Simulation summary

Compound & Case & Theory & Remark & Core-level In 3d5/2 binding-energy shift (relative to the substrate's own line) [eV] \\
\hline
hydroxylated bixbyite In$_2$O$_3$(111) surface with 3.4 bridging OH groups per nm² & surface In atom (bonded to 5 O, and to N of the adsorbate; 1.3 Å below the adsorbate-free surface's top heavy atom) beside the adsorbed product of the step O-H* + SiH2(NEt2)2 → O-SiH2(NEt2)* + HNEt2, at a coverage of 0.56/nm² & HSE06 ΔSCF on r2SCAN+rVV10 geometries & its lab check passed, but had no case like this; the product may have lower forms & 0.21 \\